Calculated properties

Compound	Case	Method	Remark	Result
elementary step HCOOH* → COOH* + H* on F-covered Mo(110) with 10.7 preadsorbed F atoms per nm²	cell cross-section 1.12 nm^2	harmonic transition-state theory on RPBE//rev-vdW-DF2	the layer has a lower arrangement that the search missed; the barrier may be too high, as the path starts above the reactants' lowest state; the layer rearranges into a higher form than its reference, and a lower one may exist; any barrier to entering the layer is left out	common logarithm of the reaction probability per surface collision from the gas phase at 300 °C, layer blocking not included -4.8
reaction Ru(PhEt)(chd)* → Ru(chd)* + PhEt* on Ru(0001) precovered with 0.6 PhEt per nm²	1.59 nm² cell, PhEt: ethylbenzene, chd: 1,3-cyclohexadiene	harmonic transition-state theory on RPBE//rev-vdW-DF2	any barrier to entering the layer is left out; DFT didn't follow the whole path; may be too fast, as any rise to the separated fragments isn't counted	common logarithm of the reaction probability per surface collision from the gas phase at 300 °C, layer blocking not included -23.0
surface reaction AlH(CH3)Cl_ads → AlHCl_ads + CH3_ads at the Al/Ir-terminated (110) surface of IrAl	-	harmonic transition-state theory on r²SCAN+rVV10//rev-vdW-DF2	the same calculation in rev-vdW-DF2 missed its lab check on barriers	log10 of the reactive uptake coefficient per gas-surface collision at T = 300 °C 0.0
reaction Rh(acac)(CO)2* → Rh(CO)2* + acac* on Rh(111) precovered with 10.2 O per nm²	1.57 nm² cell, acac: acetylacetonate	harmonic transition-state theory on rev-vdW-DF2	this method missed its lab check on clean surfaces' barriers; a lower path may have been missed; any barrier to entering the layer is left out; may be too fast, as any rise to the separated fragments isn't counted	common logarithm of the reaction probability per surface collision from the gas phase at 300 °C, layer blocking not included -2.2
reaction Cu(dmap)2* → Cu(CH3N(CH3)CH2C(CH3)O)(dmap)* + H* on Al-terminated θ-CuAl2(001) precovered with 3.8 CH3 per nm²	1.83 nm² cell, dmap: 1-dimethylamino-2-propoxide	harmonic transition-state theory on rev-vdW-DF2	this method missed its lab check on clean surfaces' barriers; the barrier may be too high, as the path starts above the reactants' lowest state; the surface itself rearranges; the layer rearranges into a higher form than its reference, and a lower one may exist; the search may have missed a lower arrangement of the layer; may be too fast, as any rise to the separated fragments isn't counted	common logarithm of the reaction probability per surface collision from the gas phase at 300 °C, layer blocking not included 0.0
chlorine transfer to the surface (MoO2Cl2* → MoO2Cl* + Cl*) on tetragonal MoSi2(112) with Si termination and an initial Cl adatom density of 8.1 nm⁻²	cell cross-section 1.24 nm^2	harmonic transition-state theory on optB88-vdW//rev-vdW-DF2	the same calculation in rev-vdW-DF2 missed its lab check on clean surfaces' barriers; the layer has a lower arrangement that the search missed; the surface itself rearranges; the layer rearranges into a higher form than its reference, and a lower one may exist; may include a further rebuilding of the surface; no saddle was found on the path; may be too fast, as any rise to the separated fragments isn't counted	common logarithm of the reaction probability per surface collision from the gas phase at 300 °C, layer blocking not included -0.4
elementary step NH3(ad) → NH2(ad) + H(ad) on acac-modified Ir(111) (ligand density 3.1 nm⁻²)	1.61 nm² cell, acac: acetylacetonate	harmonic transition-state theory on rev-vdW-DF2	this method missed its lab check on clean surfaces' barriers; the layer has a lower arrangement that the search missed; the layer rearranges into a lower form than its reference; the search may have missed a lower arrangement of the layer	common logarithm of the reaction probability per surface collision from the gas phase at 300 °C, layer blocking not included -6.0
the reaction Al(N(CH3)2)3* → Al(N(CH3)2)2* + N(CH3)2* on Al/Rh-terminated RhAl(110) precovered with 12.4 F per nm²	1.77 nm² cell	harmonic transition-state theory on rev-vdW-DF2	this method missed its lab check on clean surfaces' barriers; the layer has a lower arrangement that the search missed; the surface itself rearranges; the layer rearranges into a lower form than its reference; may include a further rebuilding of the surface; may be too fast, as any rise to the separated fragments isn't counted	common logarithm of the reaction probability per surface collision from the gas phase at 300 °C, layer blocking not included 0.0